Substitutional chlorine on the sulfur site (site 1 of 2) in Cu2CdGeS3Te in Cm (1 in 12) was studied in DFT (LDA) (remark: doubtful: it includes the strain energy of another functional's geometry), where its substitution energy E_sub equals 0.16 eV. Substitutional rhodium on the indium site in pyrochlore In2Ge2O7 (1 in 8) was studied in r²SCAN+rVV10, where its substitution energy E_sub equals 3.93 eV. Within mBEEF, S substituting for N in Fe7GaN2 in Fm-3m (1 in 8) (remark: doubtful: it includes the strain energy of another functional's geometry) is found to have a substitution energy E_sub of 1.95 eV. Within r²SCAN+D3(BJ)-ATM, substitutional arsenic on the oxygen site in Ca3SiO in Imma (1 in 6) is found to have a substitution energy E_sub of 6.89 eV. Substitutional strontium on the calcium site (4-fold site) in Ca5Sn3H in Fmmm (1 in 20) was studied in DFT-PBEsol, where its substitution energy E_sub equals 0.25 eV. Within DFT (LDA), Nb substituting for Ir in IrO2 in P42/mnm (1 in 8) (remark: doubtful: it includes the strain energy of another functional's geometry) is found to have a substitution energy E_sub of -5.23 eV. H substituting for C (site 1 of 2) in Hf4NbC2N3 in Cm (1 in 6) was studied in PET-MAD-S 1.6 (machine-learned potential), where its substitution energy E_sub equals 1.79 eV. Within DFT-HSE06, substitutional nickel on the cobalt site (site 1 of 2) in RuCo2CuAl4 in P4/mmm (1 in 8) is found to have a substitution energy E_sub of -0.84 eV. Substitutional gallium on the cobalt site in a sheet of CoPtSe4 (1 in 6) was studied in DFT-r2SCAN, where its substitution energy E_sub equals -0.31 eV. Substitutional niobium on the titanium site in Heusler TiCu2Al (1 in 8) was studied in DFT-HSE06, where its substitution energy E_sub equals 0.86 eV. Substitutional phosphorus on the oxygen site (site 1 of 5) in BaV2O6 in C222 (1 in 18) was studied in vdW-DF2, where its substitution energy E_sub equals 5.70 eV. Within DFT-HSE06, substitutional platinum on the rhodium site (site 2 of 2) in NbRh in P2/m (1 in 12) is found to have a substitution energy E_sub of -0.55 eV.